{"formula": "aluminum nitride (AlN)", "sg": "No. 186", "case": "ordered alloy with In substituting for 1 of 8 Al atoms, wurtzite structure, neutral Al7InN8 cell of symmetry P3m1", "xc": "r2SCAN", "remark": "good to about 1 Å³", "volume change per In atom (from the pure host) [Å³]": 9.3}